Simulation summary

Compound, Symmetry, System, Functional, Remark, ¹¹⁵In isotropic hyperfine constant [MHz], Anisotropic ¹¹⁵In hyperfine interaction constant b (A∥ = a + 2b) [MHz]
bixbyite In2O3, Ia-3, "Zr on In's site next to interstitial F, charge +1, spin 1/2, on the In site with 6 O at a mean 2.19 Å, about C1 symmetry, nucleus: In with 6 O at 2.09 to 2.23 Å, 2.13 Å from the atom with the most spin", DD-PBE0 on HSE06 geometries, "a lower, rearranged state exists; the isotropic part lacks core polarization", -94.3, -2.13